Relaxed structures from a DFT study of interstitial Li at the P core of the Lomer edge dislocation in GaP (F-43m)

They can include metastable forms and reference structures, such as a clean host or a free molecule. Learned potentials proposed many of the starting structures, and made any amorphous part.

The host after the guest has left (280 Ga and 280 P atoms), relaxed in r2SCAN:
560
Lattice="19.1433 -19.3605 -1.9294 19.1434 19.3605 1.9258 0 0 15.4207" pbc="T T T"
Ga 19.203 -17.293 0.001
P 17.396 -15.864 0.002
P 21.215 -15.909 -0.003
Ga 19.666 -11.767 -0.003
Ga 23.504 -11.786 -0.008
Ga 15.906 -11.7 0.001
Ga 12.134 -11.56 -0.006
P 17.814 -10.351 -0.001
P 21.601 -10.374 -0.007
P 25.497 -10.429 -0.012
P 10.207 -10.286 0.005
P 14.065 -10.3 0.001
Ga 8.3 -6.447 0.005
Ga 12.124 -6.448 0.004
Ga 15.872 -6.333 0.001
Ga 19.593 -6.223 -0.005
Ga 23.468 -6.168 -0.013
Ga 27.419 -6.085 -0.006
Ga 31.386 -6.144 -0.037
P 10.212 -5.188 0.003
P 6.477 -5.039 0.003
P 13.949 -5.041 0.002
P 17.644 -4.849 -0.002
P 21.457 -4.813 -0.006
P 33.417 -4.784 -0.006
P 25.376 -4.717 -0.021
P 29.446 -4.693 -0.046
Ga 8.89 -1.301 0.001
Ga 11.524 -1.305 0.002
Ga 5.358 -0.796 -0.001
Ga 15.05 -0.799 -0.002
Ga 1.539 -0.713 -0.002
Ga 18.862 -0.707 -0.007
Ga 35.991 -0.672 -0.008
Ga 22.688 -0.642 -0.028
Ga 32.077 -0.504 0.016
P 26.636 -1.325 1.702
Ga 25.145 -3.247 1.842
Ga 30.994 2.389 1.808
P 18.826 -18.641 1.928
Ga 17.6 -14.51 1.928
Ga 21.414 -14.542 1.925
P 23.42 -13.186 1.921
P 19.557 -13.133 1.926
P 15.828 -13.026 1.927
Ga 10.212 -8.999 1.933
Ga 14.064 -9.007 1.93
Ga 17.824 -9.011 1.926
Ga 21.61 -8.98 1.919
Ga 25.495 -8.994 1.914
Ga 29.367 -9.006 1.916
P 8.28 -7.731 1.935
P 12.143 -7.732 1.933
P 15.937 -7.648 1.929
P 19.684 -7.593 1.922
P 23.539 -7.582 1.91
P 27.432 -7.538 1.909
Ga 10.212 -3.941 1.945
Ga 6.578 -3.739 1.931
Ga 13.847 -3.741 1.93
Ga 17.436 -3.498 1.929
Ga 21.229 -3.437 1.919
Ga 33.701 -3.401 1.928
Ga 29.786 -3.345 1.879
P 4.957 -2.124 1.931
P 15.468 -2.126 1.929
P 19.226 -2.053 1.922
P 23.04 -1.979 1.908
P 31.876 -1.978 1.9
P 35.708 -2.034 1.923
P 28.76 -1.297 1.912
Ga 7.89 1.853 1.94
Ga 12.51 1.851 1.939
Ga 3.917 2.026 1.931
Ga 16.476 2.028 1.928
Ga 20.318 2.082 1.921
Ga 34.563 2.12 1.919
Ga 24.036 2.178 1.912
P 10.2 3.018 1.93
P 6.018 3.342 1.923
P 14.38 3.342 1.923
P 18.315 3.46 1.924
P 22.096 3.549 1.926
P 32.906 3.701 1.927
P 25.676 3.786 1.918
P 29.405 4.045 1.907
Ga 8.273 7.447 1.921
Ga 12.141 7.442 1.922
Ga 16.053 7.565 1.923
Ga 19.883 7.602 1.925
Ga 23.644 7.678 1.921
Ga 27.411 7.821 1.928
P 10.21 8.91 1.918
P 14.067 8.916 1.919
P 17.956 8.98 1.924
P 21.737 9.017 1.926
P 25.484 9.077 1.931
Ga 23.699 13.03 1.929
Ga 16.149 13.14 1.917
Ga 19.991 13.126 1.925
P 18.133 14.527 1.927
P 21.929 14.512 1.928
P 8.48 -2.46 1.97
P 11.944 -2.461 1.971
Ga 27.637 2.734 2.238
Ga 23.504 -11.786 3.847
P 21.6 -10.374 3.845
P 25.497 -10.428 3.843
Ga 23.478 -6.151 3.818
Ga 27.414 -6.077 3.813
P 21.456 -4.813 3.842
P 25.386 -4.68 3.782
P 29.447 -4.687 3.832
Ga 31.978 -0.61 3.829
Ga 33.038 5.035 3.839
Ga 14.089 10.343 3.849
P 12.171 11.802 3.843
Ga 19.188 -17.297 3.857
P 17.381 -15.868 3.857
P 21.202 -15.91 3.854
Ga 19.667 -11.767 3.852
Ga 15.906 -11.702 3.855
Ga 12.143 -11.552 3.867
P 17.814 -10.352 3.854
P 10.211 -10.287 3.862
P 14.07 -10.295 3.861
Ga 8.3 -6.451 3.868
Ga 12.126 -6.453 3.867
Ga 15.865 -6.339 3.861
Ga 19.592 -6.225 3.851
Ga 31.384 -6.146 3.86
P 10.213 -5.198 3.876
P 6.479 -5.04 3.863
P 13.947 -5.043 3.862
P 17.641 -4.855 3.856
P 33.416 -4.788 3.853
Ga 8.998 -1.182 3.886
Ga 11.415 -1.184 3.886
Ga 5.342 -0.785 3.863
Ga 15.065 -0.788 3.86
Ga 1.501 -0.71 3.859
Ga 18.895 -0.706 3.853
Ga 35.914 -0.667 3.854
Ga 22.74 -0.641 3.855
Ga 26.517 -0.407 3.878
P 7.44 0.526 3.859
P 12.968 0.526 3.858
P 3.547 0.676 3.857
P 16.853 0.68 3.853
P 20.698 0.739 3.85
P 34.087 0.785 3.851
P 24.473 0.912 3.892
P 28.231 1.25 3.906
P 30.475 1.247 3.859
Ga 10.202 4.486 3.861
Ga 6.165 4.732 3.853
Ga 14.238 4.73 3.854
Ga 18.129 4.822 3.855
Ga 21.924 4.883 3.863
Ga 25.628 5.099 3.878
Ga 29.357 5.312 3.852
P 8.25 5.998 3.851
P 12.156 5.995 3.852
P 16.128 6.17 3.852
P 19.977 6.243 3.857
P 23.695 6.369 3.86
P 27.424 6.533 3.851
P 31.284 6.531 3.856
Ga 17.968 10.363 3.854
Ga 21.743 10.352 3.856
Ga 25.496 10.365 3.86
P 16.05 11.748 3.853
P 23.626 11.719 3.858
P 19.885 11.762 3.855
Ga 18.376 15.894 3.858
Ga 22.141 15.863 3.858
P 20.35 17.299 3.854
Ga 25.213 -3.338 5.747
Ga 29.392 -3.204 5.72
P 27.112 -1.878 5.692
P 18.804 -18.646 5.782
Ga 17.594 -14.513 5.785
Ga 21.409 -14.541 5.78
P 23.416 -13.183 5.777
P 19.552 -13.133 5.781
P 15.833 -13.018 5.789
Ga 10.212 -9.007 5.798
Ga 14.057 -9.023 5.805
Ga 17.82 -9.013 5.783
Ga 21.611 -8.975 5.767
Ga 25.493 -8.985 5.764
Ga 29.355 -9 5.768
P 8.282 -7.737 5.795
P 12.142 -7.739 5.795
P 15.928 -7.658 5.791
P 19.681 -7.594 5.778
P 23.539 -7.571 5.752
P 27.424 -7.52 5.753
Ga 10.208 -3.899 5.792
Ga 6.578 -3.727 5.789
Ga 13.839 -3.73 5.788
Ga 17.453 -3.491 5.781
Ga 21.268 -3.443 5.773
Ga 33.509 -3.379 5.773
P 8.456 -2.443 5.792
P 11.961 -2.444 5.792
P 4.931 -2.13 5.785
P 15.483 -2.131 5.782
P 19.259 -2.06 5.776
P 23.114 -2.013 5.766
P 35.585 -2.033 5.778
P 31.584 -1.931 5.772
Ga 7.869 1.849 5.788
Ga 12.534 1.847 5.787
Ga 3.901 2.024 5.785
Ga 16.498 2.025 5.784
Ga 20.347 2.075 5.787
Ga 34.544 2.11 5.78
Ga 24.088 2.187 5.831
Ga 30.997 2.538 5.776
Ga 27.696 2.578 5.823
P 10.202 3.006 5.782
P 6.003 3.345 5.781
P 14.399 3.344 5.782
P 18.338 3.455 5.782
P 22.126 3.54 5.799
P 32.941 3.744 5.788
P 25.742 3.77 5.797
P 29.358 4.107 5.806
Ga 8.272 7.447 5.777
Ga 12.143 7.442 5.78
Ga 16.056 7.565 5.781
Ga 19.887 7.6 5.787
Ga 23.646 7.682 5.795
Ga 27.42 7.814 5.786
P 10.21 8.909 5.774
P 14.069 8.916 5.78
P 17.959 8.979 5.784
P 21.738 9.019 5.787
P 25.492 9.072 5.787
Ga 23.704 13.029 5.788
Ga 16.15 13.138 5.791
Ga 19.993 13.125 5.787
P 18.133 14.524 5.784
P 21.931 14.509 5.786
Ga 19.181 -17.299 7.71
P 17.373 -15.872 7.712
P 21.197 -15.911 7.707
Ga 19.666 -11.763 7.706
Ga 23.503 -11.781 7.702
Ga 15.903 -11.703 7.724
P 17.81 -10.351 7.713
P 21.601 -10.366 7.7
P 25.495 -10.42 7.696
P 10.21 -10.292 7.729
P 14.051 -10.319 7.738
Ga 8.297 -6.438 7.716
Ga 12.121 -6.44 7.716
Ga 15.866 -6.332 7.713
Ga 19.588 -6.223 7.705
Ga 23.451 -6.184 7.691
Ga 27.381 -6.09 7.687
Ga 31.328 -6.103 7.694
P 10.209 -5.182 7.714
P 6.468 -5.039 7.714
P 13.95 -5.042 7.713
P 17.644 -4.851 7.708
P 21.455 -4.818 7.701
P 33.362 -4.766 7.705
P 25.347 -4.743 7.678
P 29.352 -4.625 7.674
Ga 8.996 -1.191 7.713
Ga 11.416 -1.193 7.713
Ga 5.332 -0.788 7.711
Ga 15.078 -0.79 7.709
Ga 1.481 -0.713 7.712
Ga 18.927 -0.71 7.706
Ga 22.812 -0.658 7.701
Ga 35.883 -0.673 7.709
Ga 26.766 -0.57 7.662
Ga 31.926 -0.581 7.708
P 7.434 0.519 7.71
P 12.975 0.519 7.709
P 3.533 0.672 7.71
P 16.873 0.673 7.707
P 20.744 0.723 7.705
P 24.626 0.805 7.704
P 34.058 0.78 7.709
P 28.226 1.285 7.74
P 30.464 1.28 7.725
Ga 10.202 4.48 7.707
Ga 6.16 4.735 7.707
Ga 14.245 4.731 7.708
Ga 18.139 4.821 7.711
Ga 21.94 4.878 7.727
Ga 25.656 5.082 7.729
Ga 33.04 5.056 7.722
Ga 29.352 5.336 7.75
P 8.248 5.997 7.705
P 12.157 5.993 7.706
P 16.135 6.17 7.709
P 19.988 6.24 7.715
P 23.716 6.358 7.72
P 27.423 6.549 7.725
P 31.284 6.541 7.732
Ga 14.087 10.339 7.713
Ga 17.965 10.364 7.712
Ga 21.744 10.354 7.716
Ga 25.502 10.355 7.723
P 16.046 11.744 7.716
P 23.632 11.713 7.716
P 12.168 11.794 7.714
P 19.884 11.761 7.714
Ga 18.294 15.905 7.708
Ga 22.106 15.871 7.712
P 20.295 17.296 7.709
Ga 12.12 -11.589 7.769
P 18.81 -18.645 9.638
Ga 17.593 -14.51 9.638
Ga 21.41 -14.54 9.632
P 23.417 -13.183 9.63
P 19.552 -13.132 9.633
P 15.819 -13.028 9.65
Ga 14.065 -9.005 9.648
Ga 17.821 -9.011 9.64
Ga 21.608 -8.979 9.632
Ga 25.49 -8.987 9.627
Ga 29.347 -8.995 9.626
P 8.276 -7.73 9.642
P 12.142 -7.732 9.642
P 15.936 -7.647 9.641
P 19.682 -7.593 9.633
P 23.533 -7.579 9.629
P 27.418 -7.52 9.626
Ga 10.207 -3.898 9.636
Ga 6.575 -3.725 9.638
Ga 13.84 -3.728 9.637
Ga 17.457 -3.49 9.634
Ga 21.277 -3.441 9.63
Ga 25.217 -3.356 9.616
Ga 33.489 -3.369 9.635
Ga 29.361 -3.211 9.618
P 8.454 -2.442 9.634
P 11.961 -2.444 9.634
P 4.927 -2.131 9.638
P 15.486 -2.132 9.635
P 19.266 -2.062 9.633
P 23.128 -2.018 9.63
P 35.574 -2.033 9.637
P 27.143 -1.927 9.588
P 31.563 -1.929 9.635
Ga 7.866 1.848 9.631
Ga 12.538 1.846 9.63
Ga 3.897 2.023 9.636
Ga 16.507 2.022 9.633
Ga 20.366 2.069 9.634
Ga 24.153 2.12 9.646
Ga 34.533 2.105 9.645
P 10.201 3.005 9.632
P 6 3.344 9.634
P 14.403 3.341 9.633
P 18.349 3.449 9.633
P 22.167 3.504 9.634
P 25.753 3.755 9.648
Ga 12.136 7.445 9.631
Ga 8.268 7.451 9.629
Ga 16.052 7.565 9.637
Ga 19.88 7.611 9.634
P 10.203 8.916 9.629
P 14.064 8.915 9.639
P 17.952 8.983 9.637
P 21.742 9.015 9.641
Ga 23.693 13.035 9.639
Ga 19.973 13.135 9.638
Ga 16.117 13.157 9.636
P 18.104 14.533 9.637
P 21.914 14.512 9.638
Ga 10.209 -8.995 9.65
Ga 27.696 2.548 9.696
Ga 30.987 2.536 9.682
P 32.934 3.741 9.652
P 29.344 4.093 9.684
Ga 23.651 7.674 9.65
Ga 27.424 7.805 9.67
P 25.495 9.065 9.653
Ga 8.998 -1.178 11.539
Ga 11.415 -1.181 11.538
Ga 26.802 -0.595 11.53
Ga 21.92 4.892 11.535
Ga 19.197 -17.293 11.56
P 17.387 -15.865 11.563
P 21.211 -15.908 11.56
Ga 19.665 -11.767 11.562
Ga 23.503 -11.784 11.558
Ga 15.904 -11.702 11.574
Ga 12.137 -11.562 11.583
P 17.812 -10.352 11.567
P 21.599 -10.373 11.559
P 25.495 -10.425 11.555
P 10.208 -10.286 11.575
P 14.064 -10.3 11.573
Ga 8.294 -6.444 11.567
Ga 12.124 -6.445 11.566
Ga 15.868 -6.33 11.568
Ga 19.59 -6.224 11.56
Ga 23.463 -6.168 11.561
Ga 27.387 -6.073 11.559
Ga 31.328 -6.093 11.559
P 10.209 -5.193 11.554
P 6.471 -5.036 11.566
P 13.948 -5.039 11.565
P 17.645 -4.849 11.562
P 21.456 -4.818 11.557
P 33.369 -4.767 11.561
P 25.36 -4.714 11.571
P 29.357 -4.604 11.574
Ga 5.333 -0.786 11.559
Ga 15.076 -0.788 11.557
Ga 1.486 -0.713 11.566
Ga 18.923 -0.709 11.56
Ga 35.887 -0.67 11.568
Ga 22.815 -0.646 11.559
Ga 31.925 -0.587 11.579
P 7.434 0.524 11.56
P 12.974 0.524 11.56
P 3.537 0.674 11.564
P 16.868 0.675 11.562
P 20.737 0.725 11.56
P 24.625 0.813 11.574
P 34.063 0.778 11.572
P 28.227 1.269 11.622
P 30.46 1.264 11.609
Ga 10.199 4.486 11.55
Ga 6.162 4.734 11.559
Ga 14.236 4.729 11.558
Ga 18.13 4.819 11.556
Ga 33.026 5.037 11.6
Ga 25.653 5.056 11.589
P 8.246 6 11.556
P 12.152 5.995 11.556
P 16.128 6.165 11.559
P 19.973 6.247 11.551
P 23.715 6.346 11.57
P 27.425 6.516 11.595
P 31.22 6.464 11.623
Ga 14.069 10.358 11.559
Ga 17.955 10.37 11.562
Ga 21.736 10.357 11.566
Ga 25.492 10.367 11.571
P 23.621 11.721 11.567
P 12.14 11.827 11.558
P 16.032 11.755 11.561
P 19.875 11.765 11.563
Ga 18.283 15.907 11.565
Ga 22.1 15.871 11.564
P 20.288 17.295 11.565
Ga 29.293 5.195 11.709
Ga 24.024 2.239 13.437
P 18.877 -18.64 13.49
Ga 17.596 -14.51 13.492
Ga 21.413 -14.541 13.489
P 23.42 -13.185 13.486
P 19.555 -13.134 13.49
P 15.823 -13.027 13.499
Ga 10.209 -8.996 13.499
Ga 14.064 -9.004 13.497
Ga 17.823 -9.011 13.493
Ga 21.609 -8.981 13.487
Ga 25.495 -8.989 13.483
Ga 29.358 -9.001 13.481
P 8.277 -7.729 13.497
P 12.141 -7.731 13.496
P 15.937 -7.647 13.494
P 19.684 -7.592 13.488
P 23.535 -7.582 13.484
P 27.426 -7.524 13.482
Ga 10.209 -3.937 13.483
Ga 6.568 -3.735 13.497
Ga 13.851 -3.737 13.496
Ga 17.453 -3.493 13.489
Ga 21.269 -3.442 13.483
Ga 33.517 -3.374 13.494
Ga 25.248 -3.276 13.501
Ga 29.401 -3.144 13.52
P 8.473 -2.458 13.454
P 11.945 -2.46 13.453
P 4.94 -2.125 13.492
P 15.478 -2.126 13.49
P 19.253 -2.057 13.491
P 23.108 -2.007 13.488
P 35.607 -2.037 13.494
P 31.629 -1.915 13.522
P 27.138 -1.788 13.549
Ga 12.509 1.85 13.475
Ga 7.888 1.853 13.476
Ga 3.913 2.027 13.486
Ga 16.475 2.027 13.482
Ga 20.317 2.078 13.476
Ga 34.548 2.12 13.501
P 10.198 3.017 13.482
P 6.015 3.343 13.49
P 14.378 3.341 13.489
P 18.313 3.456 13.485
P 22.071 3.565 13.458
P 25.77 3.713 13.487
P 32.897 3.708 13.513
Ga 8.269 7.449 13.484
Ga 12.136 7.443 13.483
Ga 16.052 7.564 13.483
Ga 19.883 7.602 13.484
Ga 23.642 7.675 13.489
Ga 27.411 7.82 13.502
P 10.204 8.913 13.482
P 14.064 8.913 13.478
P 17.954 8.979 13.485
P 21.736 9.017 13.49
P 25.482 9.075 13.497
Ga 23.693 13.036 13.495
Ga 19.976 13.132 13.49
Ga 16.119 13.155 13.488
P 18.109 14.529 13.49
P 21.916 14.512 13.492
P 29.216 3.861 13.621
Ga 30.985 2.413 13.659
Ga 27.562 2.201 13.78
Ga 26.626 0.141 15.077
P 7.486 0.529 15.419
P 12.92 0.528 15.419
P 3.578 0.68 15.419
P 16.822 0.684 15.416
P 20.654 0.74 15.41
P 34.198 0.772 15.42
P 24.351 0.939 15.351
P 30.389 1.042 15.446
Ga 10.2 4.486 15.415
Ga 6.165 4.734 15.416
Ga 14.234 4.732 15.415
Ga 18.124 4.823 15.413
Ga 21.919 4.889 15.406
Ga 33.034 5.031 15.429
Ga 25.643 5.073 15.367
Ga 29.318 5.288 15.4
P 8.249 5.999 15.413
P 12.152 5.996 15.413
P 16.123 6.171 15.414
P 19.971 6.246 15.416
P 23.706 6.354 15.417
P 27.411 6.539 15.427
P 31.258 6.503 15.423
Ga 14.088 10.338 15.403
Ga 17.966 10.362 15.413
Ga 21.74 10.353 15.418
Ga 25.494 10.366 15.423
P 16.047 11.744 15.41
P 23.623 11.72 15.421
P 12.171 11.793 15.393
P 19.882 11.762 15.417
Ga 18.306 15.901 15.418
Ga 22.112 15.867 15.419
P 20.309 17.297 15.421
